DFT results

Compound	Symmetry	Theory	Mn 3d partial density of states at the Fermi level per eV per Mn atom	Fe 3d partial density of states at the Fermi level per eV per Fe atom
Mn<sub>2</sub>Fe<sub>5</sub>	#2	r²SCAN	0.62	0.57